DFT results

## InGa2Al2AsP4 (Cm)
WC results
remark: doubtful: it includes the strain energy of another functional's geometry
energy of mixing from InGa2Al2As5 and InGa2Al2P5 in the Cm structure: 4.448 meV/atom

## InGa2Al2As2P3 (Cm)
PBE+D3 results
remark: doubtful: it includes the strain energy of another functional's geometry
energy of mixing from InGa2Al2As5 and InGa2Al2P5 in the Cm structure: 2.240 meV/atom